Simulation summary

Within r2SCAN+rVV10, CuGaTe₂(110) on a CuInSe₂(110) substrate is found to have a work of separation of 1.04 J/m², a shortest distance across of 2.37 Å and an interface dipole of -0.109 eV. Within r2SCAN+rVV10, R-3m BaGeF6(10-10) on I-43d Bi4Si3O12(100) is found to have a work of separation of 0.546 J/m², a shortest distance across of 2.45 Å and an interface dipole of 0.565 eV. cubic ZnS(110) on an InGaP₂(001) [zincblende (100)] substrate was studied in r2SCAN+rVV10, where its work of separation equals 0.551 J/m², its shortest distance across equals 2.26 Å and its interface dipole equals 0.598 eV. Within r2SCAN+rVV10, P31c Si3N4(10-10) on P4/nmm SnO(001) is found to have a work of separation of 0.973 J/m², a shortest distance across of 2.07 Å and an interface dipole of 0.534 eV. Within r2SCAN+rVV10, Bi₂O₂Se(112) on a LiF(100) substrate is found to have a work of separation of 0.299 J/m², a shortest distance across of 2.61 Å and an interface dipole of 0.286 eV. Al(100) on a SrNbO₃(010) substrate was studied in r2SCAN+rVV10, where its work of separation equals 1.90 J/m², its shortest distance across equals 1.92 Å and its contact potential equals 2.36 eV. Within r2SCAN+rVV10, Fm-3m HfB12(110) on F-43m NiMnSb(110) is found to have a work of separation of 2.69 J/m², a shortest distance across of 2.06 Å and a contact potential of 1.02 eV. P41212 SiO2(101) on R-3m YOF(0001) was studied in r2SCAN+rVV10, where its work of separation equals 2.08 J/m², its shortest distance across equals 1.59 Å and its interface dipole equals 2.37 eV. R-3m RbDyO2(10-14) on I4/m Ga2Te5(121), fit 2 was studied in r2SCAN+rVV10, where its work of separation equals 0.603 J/m², its shortest distance across equals 1.81 Å and its interface dipole equals -1.37 eV. NiSi₂(110) on a Mg₃Nb₆O₁₁(112̄0) substrate was studied in r2SCAN+rVV10 (remark: this method failed a lab check: work of separation), where its work of separation equals 1.17 J/m². P4/nmm BaHBr(101) on P63/mmc WSe2(0001) was studied in r2SCAN+rVV10, where its work of separation equals 0.207 J/m², its shortest distance across equals 3.33 Å and its interface dipole equals 0.191 eV. MnF₂(110) on a RuAl₂(111) substrate was studied in r2SCAN+rVV10, where its work of separation equals 1.09 J/m², its shortest distance across equals 1.79 Å and its interface dipole equals 0.314 eV. Within r2SCAN+rVV10, Ta(100) on an AgLaOS(001) substrate (remark: this method failed a lab check: work of separation) is found to have a work of separation of 2.79 J/m². Within r2SCAN+rVV10, InP(110) on a XeF₂(101) substrate is found to have a work of separation of 1.12 J/m², a shortest distance across of 2.00 Å and an interface dipole of -0.640 eV. Within r2SCAN+rVV10, TiN(100) on a LuNiSb(100) substrate, coincidence cell 4 (remark: this method failed a lab check: work of separation) is found to have a work of separation of 1.51 J/m². Within r2SCAN+rVV10, fcc Co(100) on a PaN(100) substrate is found to have a work of separation of 2.97 J/m², a shortest distance across of 2.83 Å and a contact potential of 1.76 eV. Within r2SCAN+rVV10, cubic CdSe(100) on a tetragonal GeO₂(100) substrate, coincidence cell 2 is found to have a work of separation of 0.399 J/m², a shortest distance across of 2.44 Å and an interface dipole of -0.196 eV. Within r2SCAN+rVV10, the TiN(001)/K2NiF4-type Sr₂TiO₄(001) interface (remark: this method failed a lab check: a work of adhesion's change between two substrates) is found to have a work of separation of 0.890 J/m², a work of adhesion (at most twice the metal's surface energy) of 0.887 J/m² and a contact angle of 120 degrees. Within r2SCAN+rVV10, PtO₂(010) on a hexagonal MoTe₂(0001) substrate is found to have a work of separation of 0.511 J/m², a shortest distance across of 3.00 Å and an interface dipole of 2.40 eV. Cu(111) on a Sb(0001) substrate was studied in r2SCAN+rVV10, where its work of separation equals 1.41 J/m², its shortest distance across equals 2.67 Å and its contact potential equals 0.700 eV. R-3c AlF3(01-12) on P-3m1 CaZn2As2(0001) was studied in r2SCAN+rVV10, where its work of separation equals 0.303 J/m², its shortest distance across equals 2.10 Å and its interface dipole equals -0.194 eV. Within r2SCAN+rVV10, ZnP₂(001) on a MgCN₂(011̄2) substrate is found to have a work of separation of 0.701 J/m², a shortest distance across of 2.17 Å and an interface dipole of 0.929 eV. Within r2SCAN+rVV10, Pd₇Se₂(001) on a Pt₂Si(112) substrate is found to have a work of separation of 2.80 J/m², a shortest distance across of 2.30 Å and a contact potential of -0.371 eV. Al(110) on a CuInS₂(110) substrate was studied in r2SCAN+rVV10 (remark: this method failed a lab check: work of separation), where its work of separation equals 1.21 J/m².